First-principles data

At the r2SCAN with half a core hole level, an O atom (neighbours Ga at 1.87 Å (which has 4 O), Zn at 2.08 Å (4 O), Zn at 2.13 Å (4 O), In at 2.19 Å (6 O)) in amorphous InGaZnO4 of low density (5.24 g/cm³) (defect-free, quenched sample 2, 1 eV broadening, energy scale calibrated to ZnO's measured peak) (remark: not checked against measurements; a learned potential made the glass) shows a maximum cross-section σ<sub>max</sub> of the 1st of 3 O K-edge absorption peaks of 1.10 Mb, an O K-edge XANES peak height (absolute cross section, 2nd of 3 peaks) of 1.09 Mb and a σ<sub>abs</sub> at the 3rd of 3 O K-edge peaks of 1.01 Mb.